Simulation summary

## LiZn (space group R-3m, No. 166)
DFT-LDA results
density of states within about 0.2 eV of the Fermi level: 0.308 states/eV per atom
mean Fermi velocity: 10.12 10⁵ m/s
energy relative to the Fd-3m structure: 117.2 meV/atom

## BiNbTe2 (space group P-3m1, No. 164)
DFT (PBE) results
density of states within about 0.2 eV of the Fermi level: 0.942 states/eV per atom
mean Fermi velocity: 3.318 10⁵ m/s

## ordered Ta0.2Nb0.8P (space group R-3m, No. 166), P = 12 GPa
AM05 results
density of states within about 0.2 eV of the Fermi level: 0.691 states/eV per atom

## VNiGe2Si2 (space group F222)
DFT (PBEsol) results
density of states within about 0.2 eV of the Fermi level: 0.822 states/eV per atom

## HfO6Pb2Ru (space group I4/m, No. 87), biaxial ε∥ = +1.2%, (110) plane
DFT (PBEsol) results
density of states within about 0.2 eV of the Fermi level: 0.301 states/eV per atom
spin polarisation near the Fermi level: -88.00 %
largest spin moment on one atom: 1.354 μB
energy relative to the unstrained cell: 4.163 meV/atom
mean in-plane stress, positive in tension: 4.512 GPa

## TaVYZr (space group Pmm2, No. 25), at the lattice parameters of ScZrTaV
DFT (PBEsol) results
density of states within about 0.2 eV of the Fermi level: 1.050 states/eV per atom
mean Fermi velocity: 3.269 10⁵ m/s

## HfSi4V3 (space group Pm, No. 6)
rev-vdW-DF2 results
density of states within about 0.2 eV of the Fermi level: 0.766 states/eV per atom

## Sr2HfTaO6 (space group C2/m)
LAK results
density of states within about 0.2 eV of the Fermi level: 0.233 states/eV per atom